Computed values

Crystal  Symmetry  System  Functional  Remark  Surface energy [J/m2]
V2Ga5(110) surface  P4/mbm, No. 127  -  r2SCAN  -  1.53
ScTi2N2  C2/m  (30-1) surface  r2SCAN  -  1.86
AuPN2(301) surface  I-42d, No. 122  -  r2SCAN  perhaps lowered by a distortion  0.63
Mn2Ir(010) surface  Cmcm, No. 63  -  r2SCAN  -  2.32
Sc5Te3(10-11) surface  P6_3/mcm, No. 193  -  r2SCAN+rVV10  -  0.96
Zr4MnCu  I422  (301) surface  r2SCAN  -  1.84
Cd2ZnSe3  Imm2  (132) surface  r2SCAN+rVV10  -  0.49
Ti4N3(201) surface  C2/m, No. 12  -  r2SCAN  -  2.13
ordered Sr2RhTa0.875Nb0.125O6(101) surface  I4/m, No. 87  -  r2SCAN  may be polar  1.66
Ca3Ag3Zn8(013) surface  Immm, No. 71  -  r2SCAN+rVV10  -  1.16
Mn4FeGa(001) surface  C2/m, No. 12  -  r2SCAN  -  1.75
MgSO4·H2O  C2/c  (011) surface  r2SCAN+rVV10  -  0.66
Mo6Co7 mu phase(10-14) surface  -  -  r2SCAN  -  2.96
half-Heusler LiMgBi(110) surface  -  -  r2SCAN  -  0.48
LaP3O9(011) surface  C222_1, No. 20  -  r2SCAN+rVV10  -  0.81
Sr3In2P4(100) surface  Pnnm, No. 58  -  r2SCAN  may be polar  0.76
UPtZn(210) surface  Pnma, No. 62  -  r2SCAN  -  1.23
MgAl2S4(010) surface  Pnma, No. 62  -  r2SCAN+rVV10  -  0.86
Ca2Ir2Ga(001) surface  Immm, No. 71  -  r2SCAN  -  0.91
RuIn2(110) surface  Fm-3m, No. 225  -  r2SCAN  -  1.13
YMg2Pt(112) surface  Cmcm, No. 63  -  r2SCAN  -  1.13
BaCd11(100) surface  I4_1/amd, No. 141  -  r2SCAN  -  0.72
GeS  Cmcm  (010) surface  r2SCAN+rVV10  -  0.13
Zr6N(11-21) surface  P-3m1, No. 164  -  r2SCAN  -  1.87
orthorhombic LaGaO3(001) surface  Pnma, No. 62  -  r2SCAN  -  1.35
SrEr2Se4(110) surface  P2/m, No. 10  -  r2SCAN+rVV10  -  0.71
Tm13In2(101) surface  P-1, No. 2  -  r2SCAN  -  1.11
Cu16Hg8AuSi7Te24S8(100) surface  P1, No. 1  -  r2SCAN+rVV10  -  0.45
CsCl-type ScPd(111) surface  -  -  r2SCAN  -  1.46
Ti2MoIr(211) surface  Fm-3m, No. 225  -  r2SCAN  -  2.85
Yb5Si3  I4/mcm  (102) surface  r2SCAN  -  1.04
Ni2Be(101) surface  I4/mmm, No. 139  -  r2SCAN  -  2.66